Calculated properties

* InAl4P2As3 in I-4m2: GW (G₀W₀@r²SCAN) calculated widest gap near the Fermi level 1.897 eV, calculated gap between filled and empty levels 1.897 eV
* orthorhombic TiW in Pmmn: HSE12 density of states within about 0.4 eV of the Fermi level 0.724 states/eV per atom
* orthorhombic ZrIrGa2 in Cmcm, (110) facet, 7.7 Å film: DFT (PBEsol) work function 3.55 eV
* orthorhombic Ga5AlP5Sb in Pmm2, neutral Ga-on-P antisite defect (Ga_P) (site 2 of 5), 24-atom cell: HSE03 (remark: doubtful) calculated widest gap near the Fermi level 0.996 eV, net spin moment of the cell 0.000 μB
* orthorhombic CsRbNa4As2 in Pmm2: HSE06 hybrid DFT calculated band gap 0.61 eV
* monoclinic BaPbAl4O8 in Pm: HSE06 hybrid DFT mean electron effective mass 0.55 m_e
* monoclinic Ac4Cu3AgO4SeS3 in Cm: DFT (PBEsol) mean electron effective mass 0.24 m_e
* orthorhombic K2AuCoO4 in Amm2, (010) facet, 11.1 Å film: SevenNet-0+D3(BJ) (machine-learned potential) surface energy 0.35 J/m2